Calculated properties

- (0001)-oriented Rh3Ta surface in P6_3/mmc, slab thickness = 8.8 Å: TM work function φ 5.0 eV
- Ta3B4 in Immm, palladium-for-tantalum substitution (Pd_Ta) (7-fold site), on 1 of 15 sublattice sites: r²SCAN energy of substitution 2.5 eV
- InPt8Ca3 in Cm, sodium-for-calcium substitution (Na_Ca) (next to 4 Ca and 12 Pt), on 1 of 9 sublattice sites: PET-OMat-S (machine-learned potential) energy of substitution 1.5 eV
- (1 1 0)-oriented CrNaK2H6 surface in Fm-3m, slab thickness = 11.4 Å: PBEsol E_vac − E_CBM 2.4 eV
- (1 0 0)-oriented SnAg2BeS4 surface in I-42m, slab thickness = 5.2 Å: PET-OMat-S (machine-learned potential) surface energy 0.5 J m⁻²
- Ni4PdS8 in F-43m: PET-OMat-S (machine-learned potential) (remark: without LO-TO splitting) highest optical phonon frequency at Γ 408 cm^-1
- wollastonite-type CaGeO3, lead-for-germanium substitution (Pb_Ge) (site 3 of 3), on 1 of 6 sublattice sites: DD-r²SCANH theoretical widest DOS gap near the Fermi level EF 5.982 eV, theoretical highest occupied to lowest unoccupied eigenvalue gap 5.982 eV
- (1 0 0)-oriented Ga2La5 surface in C2/c, slab thickness = 8.0 Å: r²SCAN+D3(BJ) density of states N(E) averaged over approximately EF ± 0.2 eV 1.119 states/eV per atom
- (0 0 1)-oriented AgCeSi2 surface in Cmcm, slab thickness = 6.2 Å: PBEsol+SOC magnetic moment 0.2 Bohr magnetons per atom
- (10-10)-oriented Ca3N2 surface in R-3c, slab thickness = 5.3 Å: r²SCAN E_vac − E_VBM 2.4 eV
- (1 1 0)-oriented Zn4Cr surface in I4/m, slab thickness = 8.4 Å: HSE06 density of states N(E) averaged over approximately EF ± 0.2 eV 0.278 states/eV per atom, maximum site-projected spin moment 3.827 μB
- SrRh2Al2 in P4/nmm, (100) surface, 8.6 Å film: v2-sregTM density of states N(E) averaged over approximately EF ± 0.2 eV 0.515 states/eV per atom
- (0 1 0)-oriented Sn2MgSb2 surface in Cmc2_1, slab thickness = 8.6 Å: r²SCAN surface energy 0.2 J m⁻²
- Ga6Cu4Y in P-6m2: MACE-MPA-0 (machine-learned potential) elastic stiffness coefficient c44 35.66 GPa, Poisson's ratio (Voigt–Reuss–Hill average) 0.360
- (1 0 0)-oriented CaCs2I4 surface in I4/mmm, slab thickness = 15.1 Å: HISS theoretical minimum vertical band gap 4.995 eV
- RhNi7V8 in Imm2: PBEsol (remark: doubtful: the cell and its end members may not have kept one structure) enthalpy of mixing ΔH_mix from the Cmmm end members VRh and VNi 11.26 meV/atom
- (1 1 0)-oriented AlAu2Ti surface in P4/mmm, slab thickness = 6.5 Å: PET-OMat-S (machine-learned potential) surface energy 1.1 J m⁻²
- YSiTe3 in P-31m, sheet, 1 layer: v2-sregTM theoretical minimum vertical band gap 1.294 eV
- MnBi2Te4 in P-1, neutral Bi vacancy (7-fold site), 28-atom cell: PBEsol+DMFT (remark: not the ground state) largest paramagnetic-state d-shell local moment at long times 4.743 μB, max. d-shell μ_inst 4.771 μB
- HfZrCoSi2 in C2/m, (010) surface, 5.8 Å film: r²SCAN average nearest-neighbor distance ⟨dNN⟩ 2.421 Å, separation of the film's two opposite outermost atomic planes 4.082 Å, shortest nearest-neighbor distance 2.130 Å
- PdAuAl4, (101) film, about 14 Å thick ({111} on the underlying cubic axes), with In for the outermost Al: HSE06 density of states N(E) averaged over approximately EF ± 0.2 eV 0.316 states/eV per atom
- PtSnS2Se2 in C2/m: PET-OMat-S+D3(BJ) (machine-learned potential) (remark: doubtful: it relaxed to a cell whose proportions differ from the given one's by over 8%) V/N 21 Å³/atom
- In4Ni2MgCa in Amm2: r²SCAN density of states N(E) averaged over approximately EF ± 0.2 eV 0.397 states/eV per atom
- ordered Cd0.5Zn0.5In2O4 in C2/m, neutral zinc self-interstitial (Zn_i), 28-atom cell, chemical potentials of the pure elements: r²SCAN+D4 formation enthalpy 2.0 eV
- WMo4Ge10 in Fmmm, (010) surface, 8.2 Å film: HSEsol work function φ 4.5 eV
- GaCuBe2Te4 in I-42m, zinc-for-copper substitution (Zn_Cu), on 1 of 4 sublattice sites: r²SCAN a 5.862 Å, unit-cell parameter c 11.79 Å, mean distance between the dopant and its 4 nearest neighbours 2.626 Å, relative change in mean atomic volume 1.402 %
- Sr8Sb5Te in I-4, calcium-for-strontium substitution (Ca_Sr) (site 1 of 2), on 1 of 16 sublattice sites: r²SCAN+SOC (remark: doubtful: it includes the strain energy of another functional's geometry) energy of substitution 0.2 eV
- (0001)-oriented Cu2IrMg4 surface in R-3m, slab thickness = 14.1 Å: HSE06 density of states N(E) averaged over approximately EF ± 0.2 eV 0.496 states/eV per atom
- Ni3Bi2Te2, (001) film, about 12 Å thick (on the ordered crystal's own axes): PBEsol theoretical bandgap energy 0.0 eV
- ilmenite-type ZnSiO3, gallium-for-zinc substitution (Ga_Zn), on 1 of 8 sublattice sites: r²SCAN+D3(BJ)-ATM net spin magnetisation per cell 1 μB, maximum site-projected spin moment 0.241 μB
- Y5Sn3 in P63/mcm, Sr substituting for Y (15-fold site), 1 in 20: HSE06 density of states N(E) averaged over approximately EF ± 0.4 eV 0.458 states/eV per atom
- Al2TaTi5C4 in P-3m1, neutral missing tantalum atom (v_Ta), supercell of 48 atoms: r²SCAN+SOC density of states N(E) averaged over approximately EF ± 0.4 eV 0.264 states/eV per atom